DFT results

SrBaRhO4 (I4mm), +2.4% biaxial strain in the (001) plane by GGA-PBEsol (remark: doubtful) -> total magnetic moment per atom 0.10 μB per atom